1. AlHSiSr (space group P3m1, No. 156): r2SCAN meta-GGA nearest neighbours (Al–H) 1.74 Å, nearest neighbours (Al–Si) 2.48 Å, nearest neighbours (Sr–H) 2.50 Å
2. BaYAuTe3 (barium yttrium gold telluride) (space group Cmcm, No. 63): r²SCAN+rVV10 nearest neighbours (Au–Te) 2.76 Å, nearest neighbours (Y–Te) 3.08 Å, nearest neighbours (Ba–Te) 3.48 Å
3. Sr4BiPO (space group I4mm): r²SCAN+rVV10 nearest neighbours (Sr–O) 2.44 Å, nearest neighbours (Sr–P) 3.06 Å, nearest neighbours (Sr–Bi) 3.36 Å
4. indium orthoarsenate (space group Pnma, No. 62): r2SCAN meta-GGA nearest neighbours (As–O) 1.67 Å, nearest neighbours (In–O) 2.07 Å
5. Br2Cs2MnO6V2 (space group Cmm2, No. 35): r²SCAN+U nearest neighbours (V–O) 1.62 Å, nearest neighbours (Mn–O) 2.03 Å, nearest neighbours (Mn–Br) 2.64 Å, nearest neighbours (Cs–O) 3.19 Å
6. Ba2MgP2 (space group Cmc21): r²SCAN+rVV10 nearest neighbours (Mg–P) 2.63 Å, nearest neighbours (Ba–P) 3.12 Å
7. Cs4SrI6 (cesium strontium iodide) (space group R-3c, No. 167): r²SCAN+rVV10 nearest neighbours (Sr–I) 3.27 Å, nearest neighbours (Cs–I) 3.78 Å
8. Cd4ZnO5 (cadmium zinc oxide) (space group R3m, No. 160): r2SCAN meta-GGA nearest neighbours (Zn–O) 1.94 Å, nearest neighbours (Cd–O) 2.18 Å